DFT results

Task: estimate the DFT-LDA result for the palladium platinum silver sulfide PdPtAgS3 (space group C2/m, No. 12) (remark: doubtful: it includes the strain energy of another functional's geometry).
Answer: energy of mixing ΔE_mix (reference states: Pd2AgS3 and Pt2AgS3, both in space group P-3m1) -1.870 meV per atom

Task: estimate the TPSSh result for the palladium platinum silver sulfide Pd3PtAg2S6 (space group P-3m1, No. 164).
Answer: energy of mixing ΔE_mix (reference states: Pd2AgS3 and Pt2AgS3, both in space group P-3m1) -10.39 meV per atom